Crystal & Symmetry & Case & Functional & Result \\
\hline
cubic ordered GaAs0.75P0.25 & P-43m & - & LDA & atomic volume 22 Å3/atom \\
monoclinic Pt3Cd4 & C2/m & -1% (001) biaxial strain & GGA-PBE & electronic density of states at the Fermi level N(E_F) 0.415 states/eV per atom; strain-induced change in total energy 0.988 meV/atom; mean biaxial stress (tension positive) -0.786 GPa \\
GaAlNP & P3m1 & -1.2% uniaxial strain along [11-20] & GGA-PBEsol & minimum optical phonon frequency ω_min at the Γ point (imaginary modes negative) 107.5 1/cm \\
WReO6 & P4/mbm & - & PET-OMAD-S (machine-learned potential) & atomic volume 13 Å3/atom \\